Within r2SCAN on HSE06 geometries, Mg on B's site next to a vacancy of N in BN in F-43m (charge -1, spin 1/2, about Cs symmetry, nucleus: B with 3 N at 1.54 to 1.55 Å, with the most spin) (remark: in a test radical the isotropic part was over 25% off the all-electron value) is found to have an isotropic hyperfine parameter a for ¹¹B of 289 MHz and a ¹¹B anisotropic hyperfine constant b (A∥ = a + 2b) of 41.2 MHz.